First-principles data

Compound	Space group	System	Theory	Remark	γ_surf [J/m2]
Hf4PdAg(103) slab	#123	-	r2SCAN meta-GGA	-	1.79
Bi4Cu3V2O14(1-11) slab	#2	-	r2SCAN+U	-	0.73
Mg8Cd15GeS24(010) slab	#1	-	r2SCAN meta-GGA	-	0.36
ordered YGa1.5Al1.5B4O12(10-2) slab	#1	-	r2SCAN meta-GGA	-	1.18
MgZr3C2(0001) slab	#194	-	r2SCAN meta-GGA	-	1.21
SrPbLa8Si6O26(0001) slab	#143	-	r2SCAN meta-GGA	-	0.97
Mg2ZnTe3(13-3) slab	#9	-	r2SCAN meta-GGA	-	0.36
MgNi3Si2(0001) slab	#194	non-spin-polarized	r2SCAN meta-GGA	-	1.25
Ta5Si3N(10-11) slab	#193	-	r2SCAN meta-GGA	-	2.30
LiCu2As2(11-1) slab	#12	-	r2SCAN meta-GGA	-	0.45
CaSb2Te4(0001) slab	#166	-	r2SCAN+rVV10	-	0.15
MnZrO3(11-23) slab	#161	-	r2SCAN+U	may be polar	1.61
MgZrN2(001) slab	#141	-	r2SCAN+rVV10	-	1.53
PrNiZn(11-20) slab	#189	non-spin-polarized	r2SCAN meta-GGA	-	1.16
NdAu2Al2(001) slab	#129	-	r2SCAN meta-GGA	-	1.44
MoSi2-type Ti2Zn(001) slab	#139	-	r2SCAN meta-GGA	-	1.79